DFT results

formula & space group & functional & electron effective mass for density of states calculations [m_e] & effective density of states at the conduction band edge at 300 K [per cm³] & energy offset of the second conduction band from the first [eV] & mh* [m_e] & density of states effective mass of holes [m_e] & valence-band effective DOS at 300 K [per cm³] \\
\hline
RbKSnCl4 & #107 & r2SCAN+rVV10 & 1.1 & 2.7e+19 & 0.00 & 0.23 & 0.84 & 1.9e+19 \\
C18H8S6 & #14 & r2SCAN+rVV10 & 4.1 & 2.1e+20 & 0.00 & 6.9 & 11 & 8.7e+20 \\